crystal  symmetry  theory  remark  incompressibility [GPa]
AgSeO₃  P1̄, No. 2  r²SCAN+D3(BJ)  doubtful: it relaxed to a cell whose proportions differ from the given one's by over 8%  28